Compound; Space group; Case; Method; Remark; Result; experimental value
HgCN₂; I4̄2d; -; r²SCAN; -; lowest optical-branch frequency at the BZ center (negative for an imaginary mode) 22.66 1/cm; -
wolframite-type GaTaO₄; -; +1% strain along [100], no Poisson relaxation; r²SCAN; -; "lowest optical-branch frequency at the BZ center (negative for an imaginary mode) 114.4 1/cm; ε∞ (isotropic average) 4.633; n∞ (orientational average) 2.152"; -
La₂PtAu; R3m; -; PET-MAD-S 1.6 (machine-learned potential); -; lowest optical-branch frequency at the BZ center (negative for an imaginary mode) 60.12 1/cm; -
L12 Pt₃Al; -; uniaxial strain ε = -2.25% along [111]; MACE-MPA-0 (machine-learned potential); -; lowest optical-branch frequency at the BZ center (negative for an imaginary mode) 90.18 1/cm; -
chalcopyrite CuAlTe₂; -; -; PET-OMat-S (machine-learned potential); -; lowest optical-branch frequency at the BZ center (negative for an imaginary mode) 49.81 1/cm; -
Y₂Ge₂O₇; C2/m; -; r²SCAN; doubtful: two programs disagree under PBEsol; lowest optical-branch frequency at the BZ center (negative for an imaginary mode) 41.29 1/cm; -
ZrGeO₄; I4₁/amd; -; PBEsol; -; "lowest optical-branch frequency at the BZ center (negative for an imaginary mode) 99.10 1/cm; ε∞ (isotropic average) 4.541; lattice thermal conductivity at 300 K, averaged over x, y and z 13.53 W/(m·K); lattice thermal conductivity κ⊥ (normal to c) at 300 K 12.61 W/(m·K); κL along the c axis at 300 K 15.36 W/(m·K); lattice thermal conductivity (κxx + κyy + κzz)/3 at 300 K with one isotope per element 13.74 W/(m·K)"; -
Mg₂CdSe₂Te; Cmc2₁; uniaxial strain ε = -3% along [100]; PBEsol; -; "lowest optical-branch frequency at the BZ center (negative for an imaginary mode) 35.84 1/cm; ε∞ (isotropic average) 5.881; n∞ (orientational average) 2.425"; -
InAl4P4Sb; R3m; -3% uniaxial strain along [11-20]; PET-OMat-S (machine-learned potential); -; lowest optical-branch frequency at the BZ center (negative for an imaginary mode) 37.82 1/cm; -
Ca₂GeO₄; Ama2; -; rigid-ion Morse (force field); -; lowest optical-branch frequency at the BZ center (negative for an imaginary mode) 72.90 1/cm; -
CaAg₂Ge₂; I4/mmm; uniaxial strain ε = -2% along [110]; HSE06; -; lowest optical-branch frequency at the BZ center (negative for an imaginary mode) 66.13 1/cm; -
SiGe; P63mc; -0.5% biaxial strain in the (10-10) plane; PBEsol; -; lowest optical-branch frequency at the BZ center (negative for an imaginary mode) 60.29 1/cm; -
Ni₃PdIn₈; Pm3̄m; -; r²SCAN; -; lowest optical-branch frequency at the BZ center (negative for an imaginary mode) 74.61 1/cm; -
Ti3MoSi2Ge2; Pmm2; -; PET-OMAD-S (machine-learned potential); -; lowest optical-branch frequency at the BZ center (negative for an imaginary mode) 101.8 1/cm; -
TaPd; P4/mmm; -; HSE06; -; lowest optical-branch frequency at the BZ center (negative for an imaginary mode) 124.4 1/cm; -
YNiHgGe2; I-4m2; +1.5% biaxial strain in the (001) plane; HSE06; -; lowest optical-branch frequency at the BZ center (negative for an imaginary mode) 16.20 1/cm; -
TiHfSb; I4/mmm; -; PBEsol; -; lowest optical-branch frequency at the BZ center (negative for an imaginary mode) 83.51 1/cm; -
CoNi₂; I4/mmm; +1% biaxial strain parallel to (001), zero out-of-plane strain; SevenNet-0 (machine-learned potential); -; lowest optical-branch frequency at the BZ center (negative for an imaginary mode) 161.6 1/cm; -
In3GaP3Sb; Pmm2; -; HSE06; -; lowest optical-branch frequency at the BZ center (negative for an imaginary mode) 47.05 1/cm; -
Mg2Sc2Ni; I4/mmm; -2% biaxial strain in the (001) plane; PBEsol; -; lowest optical-branch frequency at the BZ center (negative for an imaginary mode) 117.3 1/cm; -
ZrTiSe4; P2/m; -; r²SCAN+D3(BJ); -; lowest optical-branch frequency at the BZ center (negative for an imaginary mode) 26.81 1/cm; -
ordered Ta₀.₅Nb₁.₅CP; P3m1; -; r²SCAN; -; lowest optical-branch frequency at the BZ center (negative for an imaginary mode) 110.1 1/cm; -
ZrS2; P63mc; -4.5% biaxial strain in the (0001) plane; rev-vdW-DF2; -; lowest optical-branch frequency at the BZ center (negative for an imaginary mode) 23.04 1/cm; -
Mg2SiO4; P-3m1; +3.6% uniaxial strain along [11-20], other dimensions held; r²SCAN; -; "lowest optical-branch frequency at the BZ center (negative for an imaginary mode) 149.4 1/cm; ε∞ (isotropic average) 2.700; n∞ (orientational average) 1.643"; unstrained Mg2SiO4 (olivine): refractive index = 1.651 (at 589 nm, mean index)